Calculated properties

Within DFT-HSE06, manganese at the aluminum position (Mn_Al) in Pd2Al (Pnma, No. 62) (substitution level 1/8) is found to have an electronic density of states near the Fermi level (within about 0.4 eV) of 0.285 states/eV per atom, a spin polarization near the Fermi level of 0.30 %, a total magnetization of the cell of 4.705 μ_B and a maximum site-projected spin moment of 4.383 μ_B.